crystal	symmetry	method	remark	result
Ce2Ni4Ga3	C2/m, no. 12	r2SCAN	the magnetic order is undecided	maximum local magnetic moment 0.75 μ_B; spontaneous magnetization 0.00 T; Fermi-level spin polarization magnitude 0.00 %; min(E_non-FM) − EFM -2 meV per magnetic atom
La2PdCu5	P2_1/m, no. 11	r2SCAN	-	formation energy per atom -0.3 eV/atom
(20-3) Cu16GaAl15Se16S16 surface	C2, no. 5	r2SCAN	-	surface formation energy 0.5 J/m^2
CaNbO3	Pnma, no. 62	r2SCAN, with faces that a learned potential relaxed and DFT didn't	-	E_f (5 nm NP, from slabs relaxed by MLIP, not DFT) -2.913 eV/atom